DFT results

formula & space group & method & result \\
\hline
HfTi2Pt9 & P4/mmm & DFT (r2SCAN) & nearest neighbours (Pt–Pt) 2.77 Å; nearest neighbours (Ti–Pt) 2.77 Å; nearest neighbours (Hf–Pt) 2.79 Å \\
Rb3SbS4 & Pnma & r2SCAN+rVV10 & nearest neighbours (Sb–S) 2.33 Å; nearest neighbours (Rb–S) 3.21 Å \\
Nb$_{2}$CSb MAX phase & - & DFT (r2SCAN) & nearest neighbours (Nb–C) 2.24 Å; nearest neighbours (Nb–Sb) 2.89 Å \\
Sr6Sb2O11 & P1 & DFT (r2SCAN) & nearest neighbours (Sb–O) 1.91 Å; nearest neighbours (Sr–O) 2.37 Å \\